With r2SCAN+rVV10, we obtain for Ba2 Bi1 Fe1 Se5 [Pnma] an average volume of barium atoms by Bader partitioning of 27.4 Å3, an average volume of bismuth atoms by Bader partitioning of 25.2 Å3, an average volume of iron atoms by Bader partitioning of 12.6 Å3 and an average volume of selenium atoms by Bader partitioning of 34.7 Å3.
With r2SCAN+rVV10, we obtain for C17H13Cl2NO4 [P-1] an average volume of carbon atoms by Bader partitioning of 9.4 Å3, an average volume of hydrogen atoms by Bader partitioning of 6.1 Å3, an average volume of oxygen atoms by Bader partitioning of 15.2 Å3, an average volume of nitrogen atoms by Bader partitioning of 15.0 Å3 and an average volume of chlorine atoms by Bader partitioning of 30.5 Å3.
With r2SCAN meta-GGA, we obtain for Ca3 Ga2 In1 Mg3 [P-62m] an average volume of calcium atoms by Bader partitioning of 15.7 Å3, an average volume of magnesium atoms by Bader partitioning of 11.1 Å3, an average volume of indium atoms by Bader partitioning of 54.0 Å3 and an average volume of gallium atoms by Bader partitioning of 46.3 Å3.
Calculations on Al5 Fe1 La1 [P4/mmm] with r2SCAN meta-GGA yield an average volume of lanthanum atoms by Bader partitioning of 21.7 Å3, an average volume of iron atoms by Bader partitioning of 27.3 Å3 and an average volume of aluminum atoms by Bader partitioning of 16.8 Å3.
Calculations on Br6 Co1 Tl3 [Cmc2_1] with r2SCAN+U+rVV10 yield an average volume of thallium atoms by Bader partitioning of 30.1 Å3, an average volume of cobalt atoms by Bader partitioning of 14.0 Å3 and an average volume of bromine atoms by Bader partitioning of 37.4 Å3.
Calculations on Hf6RuSn2 [P-62m] with r2SCAN meta-GGA yield an average volume of hafnium atoms by Bader partitioning of 17.8 Å3, an average volume of ruthenium atoms by Bader partitioning of 25.4 Å3 and an average volume of tin atoms by Bader partitioning of 28.6 Å3.
Calculations on RbScHBP2O9 [P-1] with r2SCAN meta-GGA yield an average volume of rubidium atoms by Bader partitioning of 25.1 Å3, an average volume of scandium atoms by Bader partitioning of 8.4 Å3, an average volume of hydrogen atoms by Bader partitioning of 2.7 Å3, an average volume of boron atoms by Bader partitioning of 1.1 Å3, an average volume of phosphorus atoms by Bader partitioning of 2.7 Å3 and an average volume of oxygen atoms by Bader partitioning of 15.8 Å3.
With r2SCAN+rVV10, we obtain for Ge4 S3 Se1 [P-1] an average volume of germanium atoms by Bader partitioning of 18.7 Å3, an average volume of selenium atoms by Bader partitioning of 26.4 Å3 and an average volume of sulfur atoms by Bader partitioning of 24.3 Å3.
Calculations on B1 K1 O3 Sr1 [P6_3/mmc] with r2SCAN meta-GGA yield an average volume of potassium atoms by Bader partitioning of 19.6 Å3, an average volume of strontium atoms by Bader partitioning of 16.9 Å3, an average volume of boron atoms by Bader partitioning of 1.7 Å3 and an average volume of oxygen atoms by Bader partitioning of 17.8 Å3.
Calculations on Lu11 O24 Y5 [C2] with r2SCAN meta-GGA yield an average volume of lutetium atoms by Bader partitioning of 12.4 Å3, an average volume of yttrium atoms by Bader partitioning of 12.7 Å3 and an average volume of oxygen atoms by Bader partitioning of 15.4 Å3.
Calculations on Ga1 Li2 Ni3 O8 [C2/m] with r2SCAN+U yield an average volume of lithium atoms by Bader partitioning of 3.0 Å3, an average volume of nickel atoms by Bader partitioning of 7.0 Å3, an average volume of gallium atoms by Bader partitioning of 7.0 Å3 and an average volume of oxygen atoms by Bader partitioning of 12.2 Å3.
Calculations on La6Ag2ON [P21/c] with r2SCAN+rVV10 yield an average volume of lanthanum atoms by Bader partitioning of 25.8 Å3, an average volume of silver atoms by Bader partitioning of 36.0 Å3, an average volume of oxygen atoms by Bader partitioning of 13.7 Å3 and an average volume of nitrogen atoms by Bader partitioning of 15.1 Å3.
With r2SCAN meta-GGA, we obtain for body-centered cubic platinum an average volume of platinum atoms by Bader partitioning of 15.5 Å3.
Calculations on Hf1 Pd1 Zr2 [P4/mmm] with r2SCAN meta-GGA yield an average volume of hafnium atoms by Bader partitioning of 22.0 Å3, an average volume of zirconium atoms by Bader partitioning of 18.0 Å3 and an average volume of palladium atoms by Bader partitioning of 22.9 Å3.
With r2SCAN meta-GGA, we obtain for YZrRh [Pnma] an average volume of yttrium atoms by Bader partitioning of 17.0 Å3, an average volume of zirconium atoms by Bader partitioning of 17.4 Å3 and an average volume of rhodium atoms by Bader partitioning of 32.7 Å3.
Calculations on Fe1 Pd9 Ta2 [P4/mmm] with r2SCAN meta-GGA yield an average volume of tantalum atoms by Bader partitioning of 12.8 Å3, an average volume of iron atoms by Bader partitioning of 11.6 Å3 and an average volume of palladium atoms by Bader partitioning of 15.9 Å3.